| formula | space group | case | theory | theoretical minimum vertical band gap [eV] |
|---|---|---|---|---|
| lisitsynite (KBSi2O6) | - | +3% uniaxial strain parallel to [001] | PBE | 5.537 |
| ordered MoS0.5SeTe0.5 | P3m1 | -0.75% (0001) biaxial strain | HSE06@PBE | 1.889 |
| SnZnO2 | Pm | at 1.5 GPa | rev-vdW-DF2 | 0.432 |
| Cs2Zn3N2Se | P6/mmm | at a pressure of 3 GPa | LDA | 0.857 |